First-principles data

crystal	space group	system	theory	surface energy [J/m²]
SnHf3O8 (001) surface	#71	thickness t = 10.2 Å	SevenNet-0 (machine-learned potential)	1.2
NbSiC2 (11-20) surface	#160	thickness t = 9.6 Å	PBE	1.7